formula; symmetry; theory; ρ_DMFT(600 K) [μΩ·cm]; DMFT Seebeck coefficient at 600 K [μV/K]
CrCoGe; P63/mmc; r²SCAN+DMFT at 600 K with a fixed double counting, paramagnetic, with an assumed rate for phonons; 124; 6.8